Calculated properties

When an O atom (bonded to 1 Ga and 2 Zn; 3.01 Å from the defect) at interstitial H (charge -1; as H on metal; nearest metals Ga at 1.6 Å, In at 2.1 Å, Zn at 2.6 Å, Zn at 3.2 Å and Zn at 3.3 Å) in amorphous InGaZnO4 (cooled at 3 K/ps) is calculated with DFT-r2SCAN (remark: such values missed their lab check; a learned potential made the glass; usually not the lowest form at this charge; includes a lasting rearrangement of the glass), the C_Q(¹⁷O) is 5.19 MHz and the asymmetry η_Q of the quadrupole coupling tensor is 0.32.